DFT results

AlGa₂H₃K₃Sb₃ (#8) / r²SCAN / ω_max(Γ) of the simulation cell: 1601 cm⁻¹ / excess enthalpy over a mechanical mixture of R3m KAlSbH and R3m KGaSbH: 1.625 meV atom⁻¹
CsIOS₂ (#8) / r²SCAN / ω_max(Γ) of the simulation cell: 755.7 cm⁻¹ / excess enthalpy over a mechanical mixture of R3m CsIO₃ and R3m CsIS₃: 55.41 meV atom⁻¹